hexagonal sodium phosphide by DFT-PBEsol => isotropic shear modulus μ (Hill approximation) 15.33 GPa, modulus of elasticity (Hill average) 38.42 GPa, elastic constant C11 51.26 GPa, elastic constant C12 20.95 GPa, elastic constant C13 6.85 GPa
wurtzite boron nitride, uniaxially strained by -2% along [11-20] by DFT-PBEsol => a-axis lattice constant 2.535 Å, lattice parameter c 4.209 Å, density 3.558 g/cc, mean NN distance 1.543 Å, smallest first-neighbour distance of nitrogen 1.543 Å, d_max from N to its first coordination shell 1.575 Å; vs experiment: unstrained BN (w-BN, wurtzite-like, P63mc): density = 3.49 g/cm³; unstrained BN (wurtzite (B4), P63mc): a = 2.55, c = 4.215 Å (X-ray powder diffraction)
orthorhombic GeIrPtSi in Pmn21, uniaxially strained by -2% along [010] by DFT-PBEsol => d_max from Pt to its first coordination shell 3.041 Å, avg. transverse strain εT 0.644 %
MoWTi2O8 in Cm by PET-MAD-S 1.6 (machine-learned potential) => minimum optical phonon frequency ω_min at the Γ point (imaginary modes negative) 119.0 cm^-1
hexagonal AlSi2Ti3 in P63/mmc by PET-MAD-S 1.6 (machine-learned potential) => minimum optical phonon frequency ω_min at the Γ point (imaginary modes negative) 77.60 cm^-1
wurtzite GeSi in P63mc, uniaxially strained by -0.75% along [1-100] by PW91 => strain energy Es 0.597 meV/atom, applied uniaxial stress (σ > 0 for tension) -1.098 GPa
trigonal Bi2CrMnYb in P3m1 by PET-OMat-S (machine-learned potential) (remark: doubtful: it relaxed to a cell whose proportions differ from the given one's by over 8%) => volume 26.5 Å^3/atom
triclinic CuH12N2O6Si in P-1 by SevenNet-0+D3(BJ) (machine-learned potential) => isotropic shear modulus μ (Hill approximation) 25.74 GPa, modulus of elasticity (Hill average) 65.47 GPa, Poisson's ratio (Hill) 0.272